[r²SCAN] amorphous InGaZnO4 of low density (5.24 g/cm³), Ga atom (neighbours O at 1.84, 1.86 and 1.96 Å; H at 1.58 Å; nearest metal In at 2.80 Å; 1.58 Å from the defect) at an O vacancy holding two H (charge 0; as two H on metals; the missing O was bonded to 2 In and 1 Ga; nearest metals Ga at 1.8 Å, In at 2.3 Å, In at 2.4 Å, Ga at 3.2 Å and Ga at 3.4 Å) (remark: not checked against measurements; a learned potential made the glass; with the core hole its sign may differ): Ga 1s binding energy shift in the initial-state approximation, relative to the Ga mean in the pristine film = 0.11 eV, initial-state Ga 1s core-level binding energy shift relative to the same atom in the defect-free structure = -0.32 eV